First-principles data

formula & space group & theory & remark & energy of mixing from Ru2NiCuAl4 and W2NiCuAl4 in the Pmmm structure [meV/atom] \\
\hline
RuWNiCuAl4 & Fmm2 & BLYP & doubtful: it includes the strain energy of another functional's geometry & 11.76 \\